Calculated properties

With HSE06 hybrid DFT, we obtain for Pb3Ir2S3 in R-3, #148 a computed band gap Eg of 0.58 eV. Calculations on CaBeSi2P4 in Pc with HSE06 hybrid DFT yield a computed smallest valence-to-conduction band separation at the same k-point of 2.49 eV, a density of 2.25 g/cm³ and a decomposition energy (negative if stable) of 161 meV atom⁻¹.